| formula | space group | system | lab value | theory | formation energy from the elements [eV atom⁻¹] |
|---|---|---|---|---|---|
| ordered Mg0.5Zn0.5S | P-4m2, tetragonal | - | - | r²SCANh | -1.34 |
| Sc4Sn2N | I4/mmm, tetragonal | - | - | r²SCAN | -1.15 |
| Hf2AlN MAX phase | - | - | - | r²SCAN | -1.17 |
| Pd3Cu3Ga2 | Pmmm, orthorhombic | - | - | r²SCAN | -0.37 |
| NiP | Cmc21, orthorhombic | - | - | r²SCAN | -0.44 |
| AgSbBr4 | C2/c | - | - | r²SCAN+rVV10 | -0.57 |
| Mn6Fe7 | R3m, rhombohedral | NM calculation | - | r²SCAN | 0.70 |
| Pt3O4 | Pm-3n, cubic | - | Pt3O4 (phase not stated): formation enthalpy -39 kcal/mol (298 K) | r²SCAN | -0.57 |
| Y2MgTe4 | Fd-3m | - | - | r²SCAN | -1.51 |
| TaNb2Be9 | R-3m | - | - | r²SCAN | -0.25 |
| Rb2MgSnTe4 | I-42m, tetragonal | - | - | r²SCAN | -0.93 |
| PaC2 | I4/mmm, tetragonal | - | - | r²SCAN+rVV10 | -0.39 |